Calculations on B3 Br3 N3 Sb1 (Pmn21) with r2SCAN+rVV10 yield a volume of 20.6 Å³/atom.

Calculations on S25 Ti24 (C2) with r2SCAN yield a volume of 15.2 Å³/atom.

Calculations on Al1 F4 In1 (P4/mbm) with HSE06 yield a volume of 14.2 Å³/atom.

With r2SCAN, we obtain for Ba5 O9 Sr2 (I4/mmm) a volume of 18.6 Å³/atom.

With r2SCAN, we obtain for Bi7 Cu8 O8 Se8 Tc1 (P4mm) a volume of 17.2 Å³/atom.

Calculations on B2 Nd3 Ni7 (P63/mmc) with r2SCAN yield a volume of 13.8 Å³/atom.

With r2SCAN0, we obtain for Ruddlesden-Popper Sr2ZrO4 (I4/mmm) a volume of 15.2 Å³/atom.

Calculations on La2 O3 S2 Si1 (I4/m) with r2SCAN yield a volume of 18.2 Å³/atom.